Simulation summary

When BaMn$_2$O$_8$P$_2$ [I4$_1$/acd] is calculated with r2SCAN+U, the electrons per atom (filled shells, Ba 5p) is 5.9, the band centre from the valence band top (filled shells, Ba 5p) is -11.22 eV, the electrons per atom (filled shells, Mn 3d) is 5.2, the band centre from the valence band top (filled shells, Mn 3d) is -2.28 eV, the electrons per atom (filled shells, P 3p) is 1.0 and the band centre from the valence band top (filled shells, P 3p) is -6.02 eV.